Computed values

rev-vdW-DF2 run on SiIOH surface species on a Mo₅Si₃(110) slab with silicon termination finished: d_min(Si–Mo), adsorbate Si to surface Mo = 2.51 Å, d(O–H) in the adsorbate = 0.97 Å, d(O–Si) in the adsorbate = 1.66 Å, d(Si–I) in the adsorbate = 2.53 Å
r2SCAN+rVV10 run on SiH3Cl adsorbed on bare Mo(110), coverage 0.89 per nm², intact (remark: at best metastable, as a reacted form is lower in r2SCAN+rVV10) finished: d_min(Si_ads-Mo_surf) = 2.49 Å, d_min(H_ads-Mo_surf) = 1.81 Å, largest change in Si-H bond length on adsorption = 0.260 Å, largest change in Si-Cl bond length on adsorption = 0.002 Å
rev-vdW-DF2 run on SiH₂Br₂ surface species on a Mo₃Si(110) slab with silicon termination (remark: some starts fell apart, so it may be short-lived) finished: d_min(Si–Mo), adsorbate Si to surface Mo = 2.58 Å, minimum Si-Si bond length between adsorbate and surface = 2.71 Å, d_min(H–Mo), adsorbate H to surface Mo = 1.83 Å, d(Br–Si) in the adsorbate = 2.29 Å, d(Si–H) in the adsorbate = 1.70 Å
rev-vdW-DF2 run on SiH₂Cl* on Si-terminated tetragonal MoSi₂(112) with Mo* preadsorbed at 19.4 nm⁻², simulation cell of 1.24 nm² in the surface plane (remark: an adsorbed state may be short-lived) finished: d_min(Si–Mo), adsorbate Si to surface Mo = 2.48 Å, d_min(H–Mo), adsorbate H to surface Mo = 1.88 Å, r_max(Si–H), adsorbate-internal bonds = 1.67 Å, d(Si–Cl) in the adsorbate = 2.10 Å